Computed values

We ran B3LYP-D4/C-PCM on the third activated complex of the reaction in which an aqueous HF2⁻ ion breaks the tin–oxygen bond of the SnO2 model compound Sn(OH)3-OSn(OH)3 (3 further explicit waters, etchant at 1 mol/L, a path on which the metal first binds the new group; at this point: Sn-O breaks) and found that its magnitude of the unstable-mode frequency is 55 cm⁻¹.